Simulation summary

With DFT-r2SCAN, we obtain for SnTi₃ (Pm-3n, cubic) an average spin moment per Ti atom including induced moments of 1.19 μ_B. Calculations on TiLaRbO₄ (P4/nmm, tetragonal) with DFT-r2SCAN yield a zz component of the Rb electric-field-gradient tensor in its principal axis system of 5.16 ×10²¹ V/m², an asymmetry parameter of the electric field gradient at Rb of 0.00, a Rb quadrupolar coupling magnitude of 16.7 MHz, a frequency of the uppermost Rb NQR line of 8.33 MHz, a zz component of the La electric-field-gradient tensor in its principal axis system of -15.6 ×10²¹ V/m² and an asymmetry parameter of the electric field gradient at La of 0.00.